Calculated properties

Within DFT (PBE), Fe2CoPt (Immm, #71) is found to have a density of states within about 0.2 eV of the Fermi level of 0.947 states/eV per atom, a mean Fermi velocity of 2.794 10⁵ m/s, a spin polarisation near the Fermi level of -70.24 % and a largest spin moment on one atom of 2.813 μB.